Simulation summary

Formula; Symmetry; Functional; Remark; Highest Γ-point phonon frequency [1/cm]
KBaBi; P63/mmc; DFT (PBEsol); without LO-TO splitting; 131
Rb2CdCl2Br2; I4/mmm; DFT-LDA; without LO-TO splitting; 268
Cd3Hg2SeTe4; R3m; Stillinger-Weber (force field); without LO-TO splitting; 234
TiTa2NbMo4; R-3m; DFT (PBEsol); without LO-TO splitting; 265
FeRhPd; P4/nmm, No. 129; DFT (PBEsol); without LO-TO splitting; 265
Au3AgIn5; I-4m2, No. 119; PET-OMat-S (machine-learned potential); without LO-TO splitting; 142
Ca4AgCuN2; Amm2, No. 38; DFT (PBEsol); without LO-TO splitting; 459
Ca3Pt2In3; P-62m, No. 189; PET-OMat-S (machine-learned potential); without LO-TO splitting; 199
Rh2AgSn2; P4/mbm, No. 127; DFT (PBEsol); without LO-TO splitting; 252
HfIr8; I4/mmm, No. 139; DFT (PBEsol); without LO-TO splitting; 193
Cd3Hg2S4Se; I-4m2; DFT (PBEsol); without LO-TO splitting; 279
CoCuAl2; Fm-3m, No. 225; EAM (force field); without LO-TO splitting; 274
AgCu; Cmmm, No. 65; PET-MAD-S 1.6 (machine-learned potential); without LO-TO splitting; 233
IrRh4Al5; P4/mmm, No. 123; SevenNet-l3i5 (machine-learned potential); without LO-TO splitting; 404
ZrTa2WC4; R3m, No. 160; MACE-MPA-0 (machine-learned potential); without LO-TO splitting; 661
WSiC2; R3m, No. 160; PET-OMat-S (machine-learned potential); without LO-TO splitting; 760
La5Au; P4/mmm; SevenNet-0 (machine-learned potential); without LO-TO splitting; 85
InGa2P2Sb; Cm, No. 8; PET-OMAD-S (machine-learned potential); without LO-TO splitting; 353
SrZn2In; R3m, No. 160; DFT (PBEsol); without LO-TO splitting; 190
Cd5S3Te2; Imm2; Stillinger-Weber (force field); without LO-TO splitting; 365
CaHgI2; R-3m; PET-OMat-S (machine-learned potential); without LO-TO splitting; 204
AuSnAs; C2, No. 5; MACE-MPA-0 (machine-learned potential); without LO-TO splitting; 204
Hf5MoRu4; P4/mmm, No. 123; PET-OMat-S (machine-learned potential); without LO-TO splitting; 208
InSnI3; R-3; MACE-MPA-0 (machine-learned potential); without LO-TO splitting; 115